Simulation summary

KF in Fm-3m, +0.8% biaxial strain in the (111) plane
functional: PBEsol+D3(BJ)
strain-induced change in total energy: 0.281 meV per atom
average in-plane normal stress (+ tensile, − compressive): 0.458 GPa

In₃Ga₂P₄Sb in R3m, no. 160, +0.8% (0001) biaxial strain
functional: PET-OMAD-S (machine-learned potential)
strain-induced change in total energy: 1.209 meV per atom
average in-plane normal stress (+ tensile, − compressive): 0.942 GPa

AgSeO₃ in P2₁/m, no. 11, +1.5% (001) biaxial strain
functional: r2SCAN
strain-induced change in total energy: 2.257 meV per atom
average in-plane normal stress (+ tensile, − compressive): 1.881 GPa

SnPtS4 in P-3m1, +4.5% uniaxial strain along [1-100], other dimensions held
functional: rev-vdW-DF2
strain-induced change in total energy: 18.70 meV per atom
uniaxial stress (tension positive): 6.357 GPa

Cd₃HgS₂Se₂ in R3m, no. 160, +2% (101̄0) biaxial strain
functional: r2SCAN
strain-induced change in total energy: 4.928 meV per atom
average in-plane normal stress (+ tensile, − compressive): 1.449 GPa

B3 beryllium telluride, [001] axis strained by +1.5%, remaining dimensions unchanged
functional: MACE-MPA-0 (machine-learned potential)
strain-induced change in total energy: 1.606 meV per atom
uniaxial stress (tension positive): 1.489 GPa

SnSi₂ in I4̄m2, no. 119, +1% (001) biaxial strain
functional: GFN1-xTB (tight binding)
strain-induced change in total energy: 1.426 meV per atom
average in-plane normal stress (+ tensile, − compressive): 0.902 GPa

ZrGeO4 in Cmmm, -1.5% biaxial strain in the (010) plane
functional: mBEEF
strain-induced change in total energy: 13.72 meV per atom
average in-plane normal stress (+ tensile, − compressive): -10.85 GPa